DFT results

Formula	Symmetry	System	Functional	Remark	Result
formation of GeH$_{3}$ and H$_{2}$ from GeH$_{4}$ and a free H atom via gas-phase abstraction	-	-	PBE0-D3(BJ)//ωB97X-D3(BJ)	-	ΔH$_{rxn}$ at 298 K -70.5 kJ mol⁻¹
isolated neutral Sr–Pt diatomic system	-	zero of energy at infinitely separated atoms, lowest electronic state obtained	scalar-relativistic ωB97M-V	not checked against measurements	potential energy of interaction with the atoms 0.35 Å apart 10040.1 eV; potential energy of interaction with the atoms 0.4 Å apart 6916.9 eV; potential energy of interaction with the atoms 0.45 Å apart 4862.3 eV; potential energy of interaction with the atoms 0.5 Å apart 3446.1 eV; potential energy of interaction with the atoms 0.6 Å apart 1842.7 eV; potential energy of interaction with the atoms 0.7 Å apart 1066.9 eV
gaseous Al(C8H20N3)Cl2 (C8H20N3 has SMILES CN(C)CC[N-]CCN(C)C)	-	from the crystal with space group P21/c, 4 formula units per primitive cell, hypothetical packing copied from the Ga analogue, an ordered model of a disordered crystal	rev-vdW-DF2	-	magnitude of the molecular dipole 3.56 D; mean Al–Cl bond distance 2.184 angstrom; mean Al–N bond distance 2.056 angstrom
bare W(110)	-	reaction [C2H3O2]* + Mo(NMe2)4 → NMe2* + [C2H3O2]Mo(NMe2)3* (Mo(NMe2)4 = tetrakis(dimethylamido)molybdenum) at a full inhibitor layer of acetic acid (bound by AcOH → C2H3O2* + ½ H2; 7.4 per nm²), 1.48 nm² cell, gas at 10 Pa	transition-state theory on rev-vdW-DF2//r²SCAN+rVV10	not checked against measurements; from a constrained structure, not a true saddle; with estimated vibrations	log10 k$_{fwd}$ (k$_{fwd}$ in s⁻¹, adsorbed reactant) at 250 °C -72.9
amorphous In2O3	-	In atom (bonded to 6 O at 2.12 to 2.26 Å), defect-free, quenched sample 4	r2SCAN	such values missed their lab check, which had only other elements; a learned potential made the glass	¹¹⁵In nuclear quadrupole coupling constant (C_Q) 155 MHz; electric field gradient asymmetry parameter 0.39
the gas-phase reaction MoF6 + NH3 → MoF5(NH2) + HF	-	-	ωB97M(2)//PBE0-D3(BJ)	not checked against measurements; the barrier from the reactants' complex may be much higher	ΔH‡ (298 K), one step, relative to separated reactants 76.9 kJ mol⁻¹
electron-impact ion-pair formation from gas-phase HfCl(NH$_{2}$)$_{2}$ yielding HfCl(NH$_{2}$)⁺ and NH$_{2}$⁻	-	-	r²SCAN-D4//ωB97X-D3(BJ)	not checked against measurements	minimum energy thermochemically required for the reaction at 0 K 10.73 eV
LiF(100)	-	reaction Li* + F* + HI(g) → Li vacancy + LiI(g) + HF(g) at a top Li atom (originally bonded to 5 F), surface area of 1.18 nm² per cell	r²SCAN+rVV10	this method missed its lab check on which materials etch	energy of the overall reaction per atom removed 3.64 eV
amorphous HfO2 with 6.7 OH per nm²	-	tetrakis(dimethylamido)hafnium adsorbed on a full inhibitor layer of (diethylamino)trimethylsilane (bound by SiMe3(NEt2) + H* → SiC3H9* + C4H11N; 2.5 per nm²), 1.19 nm² cell	transition-state theory on r²SCAN+rVV10	not checked against measurements; one patch of a glass that a learned potential made; with estimated vibrations	Arrhenius E$_{des}$ for intact molecular desorption at 250 °C 0.77 eV; base-10 logarithm of the Arrhenius A factor for non-dissociative desorption in s⁻¹ at 250 °C 19.1; base-10 logarithm of the rate constant for desorption of the intact molecule in s⁻¹ at 150 °C 9.9; base-10 logarithm of the rate constant for desorption of the intact molecule in s⁻¹ at 250 °C 11.7; base-10 logarithm of the rate constant for desorption of the intact molecule in s⁻¹ at 350 °C 12.9
F_Al in CoAl(110) (Al/Co-terminated, site depth 4.1 Å)	-	off-site relaxation of F	rev-vdW-DF2	-	height of F relative to the top atomic plane of the clean surface -3.32 angstrom; F displacement from the ideal lattice site 1.02 angstrom; F–Al NN distance 1.89 angstrom; F–Co NN distance 2.10 angstrom; atoms-in-molecules (AIM) charge of fluorine -0.85 e; maximum relaxation distance of any host atom 0.18 angstrom
an adlayer of atomic I on Si-terminated ZrSi2(021) (axes c < a < b)	-	0.92 nm² cell	harmonic free energies on r²SCAN+rVV10//rev-vdW-DF2	not checked against measurements; rough, and ignores reactions; a lower bound, as no denser layer was counted	equilibrium adlayer density at 200 °C in 10 Pa I2 6.6 per nm²; equilibrium adlayer density at 300 °C in 10 Pa I2 6.6 per nm²; equilibrium adlayer density at 400 °C in 10 Pa I2 6.6 per nm²
O$_{2}$ adsorbed on Ni-terminated δ-Ni$_{2}$Si(100) (axes b < a < c)	-	-	detailed balance with unit sticking on r²SCAN+rVV10//rev-vdW-DF2	the same calculation in rev-vdW-DF2 missed its lab check on binding energies; some starts fell apart, so it may be short-lived	log10 of the desorption rate constant in s⁻¹ at 200 °C -2.0; log10 of the desorption rate constant in s⁻¹ at 300 °C 1.1; log10 of the desorption rate constant in s⁻¹ at 400 °C 3.3
gaseous AgCl	-	name: silver monochloride	ωB97M-V//ωB97X-D3(BJ)	-	energy change on structural relaxation of the cation after vertical ionization -0.10 eV; energy of the optimised anion relative to the vertically formed anion -0.10 eV
Ir	Fm$\bar{3}$m	shear plane (001), shear direction [100], remaining stresses zero	RPBE	past the first instability in r2SCAN	true stress in shear at 12.2% strain 23.5 GPa; true stress in shear at 14% strain 24.0 GPa; true stress in shear at 15.8% strain 23.4 GPa; true stress in shear at 17.5% strain 21.5 GPa
amorphous In-Ga-Zn oxide (In:Ga:Zn = 4:1:1)	-	O atom (neighbours Ga at 1.79 Å (which has 3 O), Zn at 1.90 Å (4 O), In at 2.08 Å (6 O); 3.0 Å from the defect) at an O vacancy (charge +1; the missing O was bonded to 1 In, 1 Ga and 2 Zn; nearest metals Ga at 1.8 Å, In at 2.3 Å, Zn at 2.3 Å, Zn at 2.5 Å and Zn at 3.4 Å)	HSE06 on r²SCAN geometries	a learned potential made the glass; it may ionize in a larger cell; this form is never the stable one in HSE06	local s spin magnetization inside the PAW sphere 0.006 electrons; n$_{p}$↑ − n$_{p}$↓ within the atomic PAW sphere 0.041 electrons
Ru(0001) with 1 ML of H in fcc sites	-	N atom (in C11H24HfN3, which has no bond to the surface; bonded to H, 2 C and Hf) of reacted HfCp(NMe2)3 (turned into C11H24HfN3 (with H from the slab, with no bond to the surface)), 0.99 nm⁻² coverage	r²SCAN ΔSCF on r²SCAN+rVV10 geometries	not checked against measurements; other products may be lower	initial-state part of the N 1s shift (relative to N bonded to 2 C and Hf in gaseous HfCp(NMe2)3, after adding the adsorbate-free surface's work function) 4.21 eV
rutile TiO2 with 2 Y for Ti and 1 O vacancy in 8 formula units	-	lowest arrangement found, (001) film at -2% biaxial strain, space group C2, the ideal rutile cell's axes a ≤ b	LDA	not checked against measurements; the cell is polar, so this may be a frozen ferroelectric's response; its symmetry isn't settled; undoped rutile TiO2 comes out much too soft; includes local shifts around the defects	polarization P from ionic displacements and formal charges 10.9 μC cm⁻²
bare Si(100), with buckled dimers (p(2×2))	-	Cl atom (bonded to Si of the surface; one of 2 alike) of reacted GeCl4 (split into Cl2Ge (on Si) and 2 × Cl (on Si)), coverage 0.85 per nm²	r²SCAN ΔSCF on r²SCAN+rVV10 geometries	its lab check passed, but had no case like this; other products may be lower	Cl 2p3/2 XPS binding energy referred to the vacuum level of the surface before adsorption and calibrated to a single measured peak 204.20 eV
Al$_{3}$Ni$_{5}$	Cmmm	Al randomly substituted for Ni, concentration 10% on the nickel sublattice, 6.2 per 100 sites overall, frozen ions, orientationally averaged	r²SCAN + Kubo-Greenwood on PBEsol geometries	not checked against measurements; may be somewhat high, as the method gives the perfect crystal a resistivity too	electrical resistivity in the T → 0 limit 46.1 uOhm cm; residual electrical resistivity normalized by defect concentration 7.4 μΩ cm per % of sites
L12 Al3Lu(111) roughened by a half-monolayer strip of its own atoms between two straight steps	-	terrace width of about 15.3 Å, 180 Å² surface unit cell	LAK + Boltzmann transport	the same calculation in r2SCAN missed its lab check on pure metals	non-specularity 1 − p of electron scattering (0 if specular) 0.680; direction-averaged (ρ − ρ$_{bulk}$)·d per surface of a thick film 15.04 μΩ cm nm; Δρ·d per surface (thick-film limit, current along [10$\bar{1}$], parallel to the steps) 12.40 μΩ cm nm; Δρ·d per surface (thick-film limit, current along [1$\bar{2}$1], across the steps) 17.68 μΩ cm nm
P-doped silica glass (PSG, atomic P/Si = 1/8, Si$_{32}$P$_{4}$O$_{74}$ supercell)	-	reaction P-O + H2O → P-OH + H-O of one molecule with one P-O bond, at one 1.56 Å bond picked for a low transition state, with the attacked P bonded to 4 O, and the leaving O to 1 P and 1 Si at an angle of 153° to the bond, with the molecule beside it, before it reacts	r²SCAN+rVV10	the glass is a bond-switching model	P–O distance (attacked atom to leaving atom) 1.55 angstrom; separation between the P under attack and the incoming molecule's O 3.23 angstrom; separation between the incoming molecule's O and the transferred H 0.98 angstrom; leaving O–transferred H separation 4.02 angstrom
HBr on anatase TiO$_{2}$(101) fluorinated to 5.2 nm⁻² terminal F plus 5.2 nm⁻² bridging F	-	molecular adsorbate, areal density 0.86 nm⁻²	r²SCAN+rVV10	-	shortest H···F hydrogen-bond distance (adsorbate Br-H donor) 2.15 angstrom; largest-magnitude change in Br-H bond length on adsorption (signed) 0.003 angstrom
Al3Sc	Pm-3m	Ni on Al's site at the superlattice intrinsic stacking fault on (111), with a shift of 1/3[-1-12]	RPBE on r²SCAN geometries	not checked against measurements; the reference site may not be converged	E$_{seg}$ at the site nearest the fault plane, negative for binding -0.196 eV
bare C54-TiSi$_{2}$(001) slab	-	MoCl5 adsorbed on a full inhibitor layer of acetylacetone (enol) (bound by Hacac → C5H7O2* + H*; 2.6 per nm²), less one molecule per cell,, lateral cell area 1.57 nm², under 10 Pa of gas	transition-state theory on optB88-vdW//r²SCAN+rVV10	not checked against measurements; the slab has a lower form; with estimated vibrations	log10 of the equilibrium fractional coverage by the intact molecule at 400 °C, ignoring reactions 0.0
Si–Si acid hydrolysis of Si(SiH$_{3}$)F$_{2}$-SiH$_{3}$ (silicon cluster model, aqueous, with H$_{3}$O⁺)	-	with 3 extra explicit water molecules and 1 M etchant, via an associative route other than the lowest route identified	PBE0-D3(BJ)/SMD//B3LYP-D4	this method missed its lab check; probably too high, as the hydronium must stay beside the bond	maximum Gibbs energy rise from the reactants or any minimum to a later transition state at 25 °C 150.9 kJ mol⁻¹
isolated neutral P–Co diatomic system	-	head-on approach along the lowest potential curve found, at the stated c.m. energy	scalar-relativistic ωB97M-V	not checked against measurements	apsis of the collision at 1000 eV 0.4627 angstrom; apsis of the collision at 3000 eV 0.3081 angstrom
breakup of surface-bound SiIOC(CH$_{3}$)(CHC(CH$_{3}$)(O)) into surface-bound acac and SiI fragments on the PtSi(011) slab terminated by silicon (bulk cell edges b < a < c)	-	acac: acetylacetonate	harmonic transition-state theory on RPBE//rev-vdW-DF2	a much lower path may exist	base-10 logarithm of the forward reaction rate constant in s⁻¹ at 200 °C -1.4; base-10 logarithm of the forward reaction rate constant in s⁻¹ at 300 °C 1.3; base-10 logarithm of the forward reaction rate constant in s⁻¹ at 400 °C 3.3; lg(k$_{rev}$/s⁻¹) at 300 °C, site-normalised, unit coverages 2.9
gaseous SCl2	-	-	PBE0-D3(BJ)	-	dipole moment of the molecule, μ 0.33 D; ε$_{HOMO}$ -7.15 eV; calculated ΔE$_{HOMO}$-LUMO 4.76 eV; ZPE correction to the electronic energy 7.7 kJ mol⁻¹; S⦵(298 K) 281 J/(mol K); wavenumber of the strongest IR-active mode in the harmonic approximation 536 1/cm
gas-phase ion-pair formation e⁻ + LuMe3 → LuMe2⁺ + CH3⁻ + e⁻	-	-	PBE0-D3(BJ)//ωB97X-D3(BJ)	not checked against measurements	minimum energy thermochemically required for the reaction at 0 K 8.74 eV
gaseous P(vinyl)⁻	-	doublet, rearranged, anion of: vinylphosphorus	ωB97X-D3(BJ)	-	d$_{min}$(P–C) 1.777 angstrom
the reaction CH2* → CH* + H* on Si-terminated NiSi2(111)	-	-	RPBE//rev-vdW-DF2	-	barrier height from the adsorbed reactant to the transition state 1.54 eV
removal of SH from gaseous CH$_{2}$SH to leave CH$_{2}$	-	parent molecule: sulfanylmethyl radical	PBE0-D3(BJ)//ωB97X-D3(BJ)	not checked against measurements	bond dissociation energy at 0 K 3.87 eV